Simulation summary

1. GaN(0001), with three F for every four top Ga atoms, etch step *GaF + HF(g) → *GaF-F + H (on 1 N) (HF splitting its H-F bond), at a site where one Ga atom starts bonded to F at 1.77, N at 1.95, N at 1.97, N at 1.97 Å, 1.05 nm² cell: r2SCAN+rVV10 (remark: the polar slab has an unscreened field) d(Ga–F) of the new bond in the product 1.78 Å